First-principles data

Within HSE06 ΔSCF, an O atom (bonded to 2 Ge at 1.73 to 1.75 Å with an angle of 129°; 2.7 Å from the defect's centre; 4.0 Å into the amorphous GeO2 from the interface) at an O vacancy (charge 0; 1.5 Å into the amorphous GeO2 from the interface) in a stack of GeO₂-on-germanium system with (001) substrate orientation (remark: atoms' shifts narrowly missed their lab check; one small model of the interface) is found to have an O 1s binding energy shift relative to the average inside the defect-free amorphous GeO₂ of -0.53 eV.
Within HSE06 ΔSCF, an O atom (bonded to 1 Zn at 2.04 Å and 2 In at 2.11 to 2.16 Å; 2.8 Å from the defect's centre; 2.6 Å into the amorphous InGaZn4O7 from the interface) at interstitial O (charge -2; 2.2 Å into the amorphous InGaZn4O7 from the interface) in a stack of amorphous Al2O3 on amorphous InGaZn4O7 (remark: atoms' shifts narrowly missed their lab check; one small model of the interface; includes a wider rearrangement of the stack) is found to have a ΔEB(O 1s) relative to the same atom in the defect-free system of -0.58 eV.
An O atom (neighbours Ga at 1.88 Å (which has 5 O), Ga at 1.88 Å (4 O), In at 2.15 Å (6 O), Zn at 2.33 Å (5 O)) in amorphous 2:3:1 indium-gallium-zinc oxide (pristine structure from quench run 6) was studied in r²SCAN ΔSCF (remark: not checked against measurements; a learned potential made the glass), where its O 1s binding energy relative to the average for oxygen in the defect-free film equals 0.66 eV.
Within LAK ΔSCF on r²SCAN geometries, an O atom (neighbours Ga at 1.86 Å (which has 4 O), In at 2.02 Å (4 O), In at 2.34 Å (5 O); 1.7 Å from the defect) at an O vacancy (charge +2; the missing O was bonded to 2 In and 1 Ga; nearest metals In at 1.6 Å, Ga at 2.6 Å, In at 2.6 Å, Ga at 3.1 Å and Ga at 3.6 Å) in a-InGaO (In:Ga = 1:2) (remark: not checked against measurements; a learned potential made the glass; includes a lasting rearrangement of the glass; without the cell's charged background, about 0.2 eV higher per unit of positive charge) is found to have an O 1s binding energy relative to the average for oxygen in the defect-free film of 0.18 eV.
An O atom (in C4H10AlO3; bonded to 2 O) of the adsorbed product of the step O-AlEt2* + O3 → O-AlEt(OOOEt)* (earlier: AlEt3 monomer binds at O-H and loses Et as C2H6) on α-cristobalite SiO₂(101) slab with single (Q3) silanols at a coverage of 4.9 nm⁻² (adsorbed at an areal density of 0.61/nm²) was studied in PBEsol ΔSCF on r²SCAN+rVV10 geometries (remark: not checked against measurements; the product may have lower forms; less sure, as electrons probably drifted into a level that the hole pulls down), where its ΔEB(O 1s) vs. gaseous O₃ (O bonded to 2 O) equals -7.30 eV.
An O atom (bonded to 1 H at 0.99 Å and 2 Al at 1.78 to 1.79 Å; bonded to the added H; 2.1 Å into the amorphous Al2O3 from the interface) at interstitial H (charge +1; 1.5 Å into the amorphous Al2O3 from the interface) in a stack of Al2O3 on Si(001) was studied in r²SCAN ΔSCF on HSE06 geometries (remark: atoms' shifts narrowly missed their lab check; one small model of the interface), where its ΔEB(O 1s) relative to the same atom in the defect-free system equals 3.88 eV.
Within LAK ΔSCF on r²SCAN geometries, an O atom (neighbours Ga at 1.84 Å (which has 4 O), Ga at 1.88 Å (5 O), Ga at 1.93 Å (5 O)) in a-GaZnO (Ga:Zn = 5:1) (pristine structure from quench run 8) (remark: not checked against measurements; a learned potential made the glass) is found to have an O 1s binding energy relative to the average for oxygen in the defect-free film of -0.21 eV.
Within PBEsol ΔSCF on HSE06 geometries, an O atom (bonded to 3 Si at 1.74 to 1.81 Å; 4.7 Å from the defect's centre; 5.6 Å into the amorphous SiO2 from the interface at the C face (000-1) of 4H-SiC) at an O vacancy (charge +2; 2.5 Å into the amorphous SiO2 from the interface at the C face (000-1) of 4H-SiC) in a stack of SiO2 on the polar faces of 4H-SiC (remark: atoms' shifts narrowly missed their lab check; one small model of the interface; atoms move off their sites; not converged with the cell's size) is found to have a ΔEB(O 1s) relative to the same atom in the defect-free system of 2.84 eV and an initial-state contribution to the O 1s core-level shift relative to the same atom without the defect of 3.22 eV.
An O atom (neighbours Zn at 1.91 Å (which has 4 O), Zn at 1.93 Å (4 O), Zn at 2.02 Å (4 O), Zn at 2.03 Å (4 O)) in a-GaZnO (Ga:Zn = 1:2) (pristine structure from quench run 7) was studied in r²SCAN ΔSCF (remark: not checked against measurements; a learned potential made the glass), where its O 1s binding energy relative to the average for oxygen in the defect-free film equals -0.43 eV.
An O atom (neighbours Ga at 1.86 Å (which has 4 O), Ga at 1.86 Å (5 O), Zn at 2.21 Å (4 O), Zn at 2.27 Å (5 O); 2.61 Å from the defect) at an O vacancy (charge +2; the missing O was bonded to 2 Ga and 1 Zn; nearest metals Zn at 1.5 Å, Ga at 2.1 Å, Ga at 2.9 Å, Zn at 3.1 Å and Ga at 3.3 Å) in a-GaZnO (Ga:Zn = 1:1) was studied in LAK ΔSCF on r²SCAN geometries (remark: not checked against measurements; a learned potential made the glass; includes a lasting rearrangement of the glass; without the cell's charged background, about 0.2 eV higher per unit of positive charge), where its O 1s binding energy relative to the average for oxygen in the defect-free film equals 0.15 eV.
Within r²SCAN ΔSCF, an O atom (neighbours Ga at 1.96 Å (which has 5 O), Zn at 2.08 Å (5 O), In at 2.15 Å (6 O), In at 2.18 Å (5 O)) in amorphous In-Ga-Zn oxide (In:Ga:Zn = 1:1:2) (defect-free, quenched sample 7) (remark: not checked against measurements; a learned potential made the glass) is found to have an O 1s binding energy relative to the average for oxygen in the defect-free film of -0.36 eV.
Within HSE06 ΔSCF on r²SCAN geometries, Ge on Y's site next to Si on Y's site in cubic Y2O3 (Ia-3) (charge 0, on the Y site with 6 O at 2.25 to 2.33 Å and the Y site with 6 O at 2.28 Å, atom: O with 1 Si at 1.65 Å and 2 Y at 2.46 to 2.54 Å, 1.6 Å from the defect) (remark: such values missed their lab check) is found to have an O 1s binding energy shift with respect to the pristine bulk of 0.38 eV.